{"formula": "amorphous SiO₂ slab bearing 4.1 OH per square nanometer of surface", "case": "band of the rock of CH3 bonded to N (mixed with the umbrella of CH3 bonded to Si; the highest in wavenumber of 4 such; one mode per cell) at the reacting site before the step O-H* + O-SiMe2(NMe2)* → (O)2SiMe2* + HNMe2 (earlier: SiMe2(NMe2)2 binds at O-H and loses NMe2 as HNMe2), computational cell 1.5 nm² in area", "xc": "rev-vdW-DF2", "remark": "not checked against measurements; one small patch, and a learned potential made the glass", "IR intensity per cell with the field normal to the surface [km/mol]": 2.5}
{"formula": "Si(100)-(2×1):H,NH₂ (one of each per dimer, NH₂ at the same end of every dimer in a row)", "case": "band of the symmetric N-H stretch of weakly hydrogen-bonded NH2 bonded to Si (one mode per cell) at the reacting site after the step N-H* + MoO2Cl2 → N-MoO2Cl* + HCl, computational cell 1.2 nm² in area", "xc": "r²SCAN+rVV10", "remark": "not checked against measurements; this method's intensities are noisy on Si and Ge, and weak ones by twofold or more; the product may have lower forms", "IR intensity per cell with the field normal to the surface [km/mol]": 6.8}